Simulation summary

BF2(ads) → BF(ads) + F(ads) on the Mo(110) surface; harmonic transition-state theory on optB88-vdW//rev-vdW-DF2 (remark: the same calculation in rev-vdW-DF2 missed its lab check on barriers); log10(k_1/s⁻¹), forward step, T = 200 °C 9.6; log10(k_1/s⁻¹), forward step, T = 300 °C 10.1; log10(k_1/s⁻¹), forward step, T = 400 °C 10.5; log10 k_b (s⁻¹ per site, unit coverages) at 300 °C 5.8